Calculated properties

## CoPd₃ (space group P4/mmm), (001) plane strained biaxially by +1%
PBEsol+DMFT results
maximum long-time d-shell magnetic moment in the paramagnetic phase: 1.884 μB
largest instantaneous d-electron local moment: 2.018 μB

## RuIr2Si2 (space group P-3m1)
PBEsol+DMFT results
maximum long-time d-shell magnetic moment in the paramagnetic phase: 0.119 μB
largest instantaneous d-electron local moment: 1.409 μB
effective mass enhancement: 1.100

## La₂InFeO₆ (space group R-3)
PBEsol+DMFT results
remark: not the ground state
maximum long-time d-shell magnetic moment in the paramagnetic phase: 4.687 μB
largest instantaneous d-electron local moment: 4.717 μB

## Ag₄TiSe₄ (space group I-42m)
PBEsol+DMFT results
maximum long-time d-shell magnetic moment in the paramagnetic phase: 0.000 μB
largest instantaneous d-electron local moment: 1.544 μB

## MnZn₂CoSe₄ (space group P-42m), +0.75% uniaxial strain parallel to [001]
PBEsol+DMFT results
maximum long-time d-shell magnetic moment in the paramagnetic phase: 4.688 μB
largest instantaneous d-electron local moment: 4.720 μB

## A15 Nb₃Sb
PBEsol+DMFT results
maximum long-time d-shell magnetic moment in the paramagnetic phase: 0.050 μB
largest instantaneous d-electron local moment: 1.737 μB
effective mass enhancement: 1.111

## Ir₂CoNi (space group C2/m), +0.75% uniaxial strain parallel to [100]
PBEsol+DMFT results
maximum long-time d-shell magnetic moment in the paramagnetic phase: 0.828 μB
largest instantaneous d-electron local moment: 1.645 μB
effective mass enhancement: 1.753

## TiZrTa2Ge2 (space group I4mm)
PBEsol+DMFT results
maximum long-time d-shell magnetic moment in the paramagnetic phase: 0.113 μB
largest instantaneous d-electron local moment: 1.620 μB
effective mass enhancement: 1.060

## SrV₂PdO₈ (space group P-3)
PBEsol+DMFT results
maximum long-time d-shell magnetic moment in the paramagnetic phase: 0.000 μB
largest instantaneous d-electron local moment: 1.106 μB

## RuAl2 (space group I4/mmm)
PBEsol+DMFT results
maximum long-time d-shell magnetic moment in the paramagnetic phase: 0.031 μB
largest instantaneous d-electron local moment: 1.382 μB
effective mass enhancement: 1.091

## Sc2HfZrTi4Sb4 (space group Amm2)
PBEsol+DMFT results
maximum long-time d-shell magnetic moment in the paramagnetic phase: 0.337 μB
largest instantaneous d-electron local moment: 1.690 μB
effective mass enhancement: 1.264

## TaNiSi (space group P-62m)
PBEsol+DMFT results
maximum long-time d-shell magnetic moment in the paramagnetic phase: 0.051 μB
largest instantaneous d-electron local moment: 1.017 μB
effective mass enhancement: 1.096